Ga₃Al₃N₄P₂ [Cm] / PBEsol / lattice parameter along the a axis: 12.27 Å / lattice parameter b: 3.364 Å / c lattice constant: 8.130 Å / crystal density: 4.197 g cm⁻³ / average nearest-neighbor distance: 1.994 Å / angle β between the conventional lattice vectors a and c: 105.8 °
Sn₃PbO₄, sheet, +1.6% uniaxial strain in its plane, at right angles to a shortest lattice vector / PBEsol (remark: without LO-TO splitting) / highest Γ-point phonon frequency: 513 1/cm